{"compound": "polar Pca2_1 Hf0.5Zr0.5O2(001) slab between the Nb faces of two NbN(111) electrodes shorted together", "system": "8 cation planes thick, ordered alloy, rock-salt NbN strained to fit the film, abrupt single-domain model, polarization counted from cubic fluorite, polarized from bottom to top, with one O moved from the film's outermost layer into the electrode at the bottom interface, one per 79 Å², neutral cell", "method": "r2SCAN+rVV10", "remark": "not checked against measurements; an electrode reconstructed; the defect may be spread over several sites", "electron donation from the defect to the bottom electrode (BE) atoms by Bader partitioning": 0.15, "defect-induced Bader electron gain of the top electrode's own atoms": 0.01, "Bader charge, displaced O atom [e]": -1.34, "z-depth of the moved O relative to the electrode's first metal plane (positive into the electrode) [Å]": 1.42}